Simulation summary

MgYZn₁₁ in P1, no. 1, far pair by MACE-MPA-0 (machine-learned potential) => binding energy E_b of the defect pair (negative for attraction) -0.024 eV
HfZrGe2As2 in P4mm, neutral Xe interstitial, 24-atom cell, from the pure elements by hybrid DFT (HSE06) (remark: doubtful: it includes the strain energy of another functional's geometry) => energy of formation 8.50 eV
Hg₂MgSSe₂ (010) in Cmc2₁, no. 36, 7.3 Å film by r²SCAN+D3(BJ)-ATM => EA 4.39 eV
hexagonal GaInO₃ in P6₃/mmc, no. 194, Ni-on-Ga substitution (NiGa), 1 in 8 by BEEF-vdW => net spin magnetization integrated over the cell 1.001 μB, maximum site-projected spin moment 0.749 μB